DFT (r2SCAN) run on Zn₃P₂O₈ [P1̄] finished: lattice constant a = 4.938 Å, unit cell dimension b = 5.147 Å, c = 6.496 Å, ρ_calc = 4.409 g/cm³, average nearest-neighbour interatomic distance = 1.635 Å, average distance d_avg from P to the 4 nearest atoms = 1.541 Å; vs experiment: Zn3P2O8 (phase not stated): density = 3.83 g/cm³